Computed values

We ran PBEsol on Mg2CdHgSe4 [Pm] (+1.5% biaxial strain in the (100) plane, other dimensions held) and found that its energy relative to the unstrained cell is 2.738 meV/atom and its mean in-plane stress, positive in tension is 1.011 GPa.
When AgZnAsS4 [I-4, no. 82] is calculated with PBEsol, the bulk modulus is 39 GPa.